First-principles data

Compound	System	Theory	Remark	BE(Cu 2p3/2) relative to the Fermi edge with single-line experimental calibration [eV]	XPS chemical shift of Cu 2p3/2 from the substrate component [eV]
bare Cu(111)	surface Cu atom (bonded to 9 Cu, and to N of the adsorbate; 0.1 Å above the adsorbate-free surface's top heavy atom; one of 2 alike) beside intact adsorbed NF2, coverage 1.14 per nm²	PBEsol ΔSCF on r2SCAN+rVV10 geometries	its lab check passed, but had no case like this	932.71	-0.10